Calculated properties

| compound | symmetry | method | result |
|---|---|---|---|
| IrCdTlH6 | P312 | r2SCAN meta-GGA | average Bader charge of Ir 0.12 e; average Bader charge of Cd 0.88 e; average Bader charge of Tl 0.68 e; average Bader charge of H -0.28 e |
| La2PtGa2 | C2/m | r2SCAN meta-GGA | average Bader charge of La 1.46 e; average Bader charge of Pt -1.54 e; average Bader charge of Ga -0.69 e |
| La3Rh4Ga2 | C2/m | r2SCAN meta-GGA | average Bader charge of La 1.39 e; average Bader charge of Rh -1.06 e; average Bader charge of Ga 0.04 e |
| La6GeAs5 | C2/m | r2SCAN+rVV10 | average Bader charge of La 1.63 e; average Bader charge of Ge -1.56 e; average Bader charge of As -1.65 e |
| Na3BaSr2BiAs2 | Amm2 | r2SCAN+rVV10 | average Bader charge of Na 0.77 e; average Bader charge of Ba 1.22 e; average Bader charge of Sr 1.38 e; average Bader charge of Bi -2.10 e; average Bader charge of As -2.09 e |
| SrGaBi2 | P4/nmm | r2SCAN+rVV10 | average Bader charge of Sr 1.37 e; average Bader charge of Ga -0.10 e; average Bader charge of Bi -0.64 e |
| Hg4CdSe5 | I-4m2 | r2SCAN+rVV10 | average Bader charge of Hg 0.43 e; average Bader charge of Cd 0.80 e; average Bader charge of Se -0.51 e |
| Sc8MgIr2 | C2/m | r2SCAN meta-GGA | average Bader charge of Sc 1.16 e; average Bader charge of Mg -1.97 e; average Bader charge of Ir -3.64 e |
| C6H22B10Ge2 | P2/c | r2SCAN+rVV10 | average Bader charge of Ge 1.17 e; average Bader charge of B 0.84 e; average Bader charge of C -0.87 e; average Bader charge of H -0.25 e |
| Ti3Ni4P4 | Immm | r2SCAN meta-GGA | average Bader charge of Ti 1.46 e; average Bader charge of Ni -0.06 e; average Bader charge of P -1.04 e |
| Gd4Ru6O19 | I23 | r2SCAN meta-GGA | average Bader charge of Gd 2.25 e; average Bader charge of Ru 1.87 e; average Bader charge of O -1.06 e |
| Ti2V2C3 | C2/m | r2SCAN meta-GGA | average Bader charge of Ti 1.62 e; average Bader charge of V 1.21 e; average Bader charge of C -1.89 e |
| stage-1 EuC6 | - | r2SCAN meta-GGA | average Bader charge of Eu 1.17 e; average Bader charge of C -0.19 e |
| YZr2Rh3 | P4/mmm | r2SCAN meta-GGA | average Bader charge of Y 1.59 e; average Bader charge of Zr 1.63 e; average Bader charge of Rh -1.61 e |
| Sc2CuZn | P4/mmm | r2SCAN meta-GGA | average Bader charge of Sc 1.48 e; average Bader charge of Cu -1.54 e; average Bader charge of Zn -1.42 e |
| C5H4N2O7U | P21/c | r2SCAN+rVV10 | average Bader charge of U 3.09 e; average Bader charge of C 0.89 e; average Bader charge of O -1.15 e; average Bader charge of N -0.76 e; average Bader charge of H 0.50 e |
| AgSn2SbTe4 | P2/m | r2SCAN+rVV10 | average Bader charge of Ag 0.23 e; average Bader charge of Sn 0.67 e; average Bader charge of Sb 0.52 e; average Bader charge of Te -0.52 e |
| Sr2Pd6BiSb | C2/m | r2SCAN meta-GGA | average Bader charge of Sr 1.46 e; average Bader charge of Pd -0.50 e; average Bader charge of Bi -0.04 e; average Bader charge of Sb 0.12 e |
| La5Ru2Pd | I4/mcm | r2SCAN meta-GGA | average Bader charge of La 1.01 e; average Bader charge of Ru -1.66 e; average Bader charge of Pd -1.74 e |
| (H3O)CdCl3 | Pnma | r2SCAN+rVV10 | average Bader charge of Cd 1.23 e; average Bader charge of O -1.19 e; average Bader charge of H 0.64 e; average Bader charge of Cl -0.65 e |
| InSn2Te3 | Immm | r2SCAN+rVV10 | average Bader charge of In 0.66 e; average Bader charge of Sn 0.68 e; average Bader charge of Te -0.67 e |
| ErCuSb2 | P4/nmm | r2SCAN meta-GGA | average Bader charge of Er 1.61 e; average Bader charge of Cu -0.11 e; average Bader charge of Sb -0.75 e |
| CaCo3As2 | C2/m | r2SCAN meta-GGA | average Bader charge of Ca 1.40 e; average Bader charge of Co 0.11 e; average Bader charge of As -0.86 e |
| LaPdBeN | P4/nmm | r2SCAN meta-GGA | average Bader charge of La 1.80 e; average Bader charge of Pd -1.33 e; average Bader charge of Be 1.57 e; average Bader charge of N -2.03 e |
| C11H11N3O3 | P21 | r2SCAN+rVV10 | average Bader charge of C 0.23 e; average Bader charge of H 0.20 e; average Bader charge of O -0.77 e; average Bader charge of N -0.79 e |
| Zr2Cu3Zn | P6_3/mmc | r2SCAN meta-GGA | average Bader charge of Zr 1.20 e; average Bader charge of Cu -0.63 e; average Bader charge of Zn -0.50 e |
| Rb2Hg3Sn2S8 | P2_1/c | r2SCAN+rVV10 | average Bader charge of Rb 0.84 e; average Bader charge of Hg 0.56 e; average Bader charge of Sn 1.59 e; average Bader charge of S -0.82 e |
| CaAgAu2Ga2 | P-3m1 | r2SCAN meta-GGA | average Bader charge of Ca 1.46 e; average Bader charge of Ag 0.02 e; average Bader charge of Au -1.06 e; average Bader charge of Ga 0.32 e |
| Ba3WN4 | Pbca | r2SCAN meta-GGA | average Bader charge of Ba 1.43 e; average Bader charge of W 2.26 e; average Bader charge of N -1.64 e |
| Ce6TaO12 | R-3 | r2SCAN+U | average Bader charge of Ce 2.19 e; average Bader charge of Ta 3.01 e; average Bader charge of O -1.35 e |
| Sr2YInS5 | Cmc2_1 | r2SCAN meta-GGA | average Bader charge of Sr 1.56 e; average Bader charge of Y 2.02 e; average Bader charge of In 1.34 e; average Bader charge of S -1.30 e |
| Nb2Ru2In | Cmcm | r2SCAN meta-GGA | average Bader charge of Nb 0.89 e; average Bader charge of Ru -1.00 e; average Bader charge of In 0.22 e |